[ωB97M-V//ωB97X-D3(BJ)] the gas-phase dissociative ionization e⁻ + SnF4(NH3) → SnF3(NH3)⁺ + F + 2 e⁻ (remark: not checked against measurements): thermodynamic threshold energy at 0 K = 12.54 eV